rutile NbO2 / DFT-PBEsol / mean density of states in a window of roughly ±0.2 eV centred on EF: 0.521 states/eV per atom
AlB2-type YB2, +1% biaxial strain parallel to (0001) / DFT-r2SCAN / mean density of states in a window of roughly ±0.2 eV centred on EF: 0.280 states/eV per atom / average Fermi velocity: 6.509 10⁵ m/s / strain energy: 2.840 meV/atom / average in-plane stress (tensile positive): 3.842 GPa
Os3Ga in Fm-3m / vdW-DF-C09 / mean density of states in a window of roughly ±0.2 eV centred on EF: 1.006 states/eV per atom / average Fermi velocity: 2.914 10⁵ m/s
β-Pt2Si, (0001) biaxial strain, ε∥ = +2.4%, ε⊥ = 0 / PW91 / mean density of states in a window of roughly ±0.2 eV centred on EF: 0.196 states/eV per atom / strain energy: 19.20 meV/atom / average in-plane stress (tensile positive): 8.090 GPa